Calculated properties

With rev-vdW-DF2//r2SCAN+rVV10, we obtain for a neutral Bi atom on Si's site in clean Si(001)-(2×1) surface, εxx = εyy = +3.0% (A = 2.51 nm² per surface cell) (remark: r2SCAN+rVV10 missed its lab check; a bare dimer is flat rather than buckled in some state; a structure isn't fully relaxed; includes a rearrangement of the surface; on this stretched face a flat dimer may be lower; the reference has a trapped carrier, so it depends on that one's depth) a ΔE(9→3) under a dimer row, negative when favorable of -0.11 eV.